First-principles data

Compound  Symmetry  System  Functional  Remark  Density of states within about 0.2 eV of the Fermi level [states/eV per atom]
As3 In4 N1  P-43m, #215  at the lattice parameters of In4P3N  PBE  doubtful  0.073